Computed values

| crystal | case | theory | remark | result |
|---|---|---|---|---|
| intermediate in the gas-phase ligand metathesis MoOCl4 + AlI3 → MoOCl3I + AlClI2 | 2S+1 = 1, both reactant-side and product-side bonds present | r2SCAN-D4//ωB97X-D3(BJ) | not checked against measurements | H − H(separated reactants) at 298 K -60.4 kJ/mol |
| Ti(NH2)F* → TiF* + NH2* on N/Ti-terminated TiN(100) | - | r2SCAN+rVV10//rev-vdW-DF2 | this method puts whole depositions too far uphill | ΔEr (each adsorbed species calculated separately) 2.06 eV |
| oxygen vacancy in amorphous In–Ga–Zn–O (In:Ga:Zn = 3:1:1) | EF at the CBM, referenced to ½O2 | HISS | a learned potential made the glass; not checked against measurements | σ over samples of min E_f + Em (long-range), charge +2 0.30 eV |
| α-cristobalite SiO2(101) surface with 4.9 single silanol groups per nm² | N atom (in Cl2H2HfN; bonded to 2 H and Hf; accepting an H bond from O) of the adsorbed product of the step O-HfCl3* + NH3 → O-HfCl2(NH2)* + HCl (earlier: HfCl4 binds at O-H and loses Cl as HCl), adsorbate coverage of 0.61 per nm² | PBEsol ΔSCF on r2SCAN+rVV10 geometries | not checked against measurements; the product may have lower forms | N 1s chemical shift referenced to the nitrogen atom bonded to 3 H in the free NH3 molecule -1.58 eV |
| a-InGaZnO4 at a low density of 5.53 g/cm³ | Zn atom (bonded to 4 O; 2.36 Å from the defect) at interstitial H (charge -1; as a hydroxyl; nearest metals Zn at 2.4 Å, Ga at 2.4 Å, Ga at 2.5 Å, Ga at 2.6 Å and In at 2.7 Å) | r2SCAN | not checked against measurements; a learned potential made the glass; metals trap two of the electrons, and in HSE06 such forms are almost never as stable as charge +1; includes a lasting rearrangement of the glass; without the cell's charged background, about 0.2 eV higher per unit of positive charge; with the core hole its sign may differ | initial-state Zn 1s binding energy relative to the average for zinc in the defect-free film 0.09 eV; initial-state contribution to the Zn 1s binding energy shift, referenced to the same atom with no defect present -0.28 eV |
| Ti on free-standing divacancy graphene | - | RPBE on r2SCAN+rVV10 geometries | not checked against measurements; leaving the opening costs more | energy barrier for passing through the monolayer from the landing site 1.25 eV |
| Lu-substituted AlN in the rocksalt structure (Lu cation-site fraction 50%) | 0 GPa, Al24Lu24N48 quasirandom supercell, single configuration | LDA | not checked against measurements | a 4.410 angstrom |
| gaseous MoCl5(SH) | name: pentachloro(sulfanyl)molybdenum | ωB97M-V without VV10//ωB97X-D3(BJ) | not checked against measurements | isotropic static electronic polarizability 22.8 Å3 |